Task: estimate the r2SCAN on HSE06 geometries result for Si on Hf's site next to Si on Hf's site in monoclinic HfO2 (P21/c) (charge +1, spin 1/2, about C1 symmetry, nucleus: O with 3 Hf at 2.06 to 2.18 Å, 2.56 Å from the atom with the most spin).
Answer: oxygen-17 quadrupole coupling constant (QCC) -1.09 MHz and spin-up minus spin-down electron count in the atom's Voronoi cell 0.016 electrons